{"formula": "Ga4MgSr", "sg": "P6/mmm", "xc": "r²SCAN", "electron-phonon resistivity at 300 K [uOhm cm]": 27.4}
{"formula": "CuGe2Zr", "sg": "P4/nmm", "xc": "GGA-PBEsol", "electron-phonon resistivity at 300 K [uOhm cm]": 22.6}
{"formula": "AgBaSn", "sg": "Imm2", "xc": "r²SCAN", "remark": "doubtful", "electron-phonon resistivity at 300 K [uOhm cm]": 56.9}
{"formula": "InTi3Zn2", "sg": "P4/mmm", "xc": "GGA-PBEsol", "electron-phonon resistivity at 300 K [uOhm cm]": 27.5}
{"formula": "Zr6GaSi", "sg": "Pm-3", "case": "on the lattice of Nb6GaSi", "xc": "GGA-PBEsol", "electron-phonon resistivity at 300 K [uOhm cm]": 56.6}
{"formula": "ordered Zr0.5Ti0.5B2", "sg": "P6/mmm", "case": "SL with (m, n) = (2, 2)", "xc": "r²SCAN", "electron-phonon resistivity at 300 K [uOhm cm]": 6.7}
{"formula": "B4GaTi3", "sg": "Pmmm", "xc": "r²SCAN", "electron-phonon resistivity at 300 K [uOhm cm]": 26.6}
{"formula": "ordered AlW0.5Mo0.5", "sg": "P4mm", "xc": "GGA-PBEsol", "electron-phonon resistivity at 300 K [uOhm cm]": 14.7}
{"formula": "CNbSnTa", "sg": "P-3m1", "case": "cell parameters taken from VNbCSn", "xc": "GGA-PBEsol", "electron-phonon resistivity at 300 K [uOhm cm]": 12.2}
{"formula": "Y3AuAl3Ge2", "sg": "P-62m", "xc": "GGA-PBEsol", "electron-phonon resistivity at 300 K [uOhm cm]": 78.4}
{"formula": "CaSi2Y", "sg": "Amm2", "xc": "GGA-PBEsol", "electron-phonon resistivity at 300 K [uOhm cm]": 31.7}
{"formula": "LuAg2Al", "sg": "Fm-3m", "xc": "GGA-PBEsol", "electron-phonon resistivity at 300 K [uOhm cm]": 20.3}
{"formula": "Cu4HfPd", "sg": "F-43m", "xc": "GGA-PBEsol", "electron-phonon resistivity at 300 K [uOhm cm]": 20.1}
{"formula": "W6ZnSi", "sg": "Pm-3", "xc": "r²SCAN", "electron-phonon resistivity at 300 K [uOhm cm]": 21.9}
{"formula": "Ba2O6SbZn", "sg": "Fm-3m", "case": "cell parameters taken from Ba2MgSbO6", "xc": "GGA-PBEsol", "remark": "doubtful", "electron-phonon resistivity at 300 K [uOhm cm]": 95.4}
{"formula": "rocksalt NZr", "sg": "Fm-3m", "case": "uniaxial [001] strain of +1.2%", "xc": "r²SCAN", "electron-phonon resistivity at 300 K [uOhm cm]": 15.0, "measured": "unstrained NZr (fcc, Fm-3m): resistivity 21 μΩ cm"}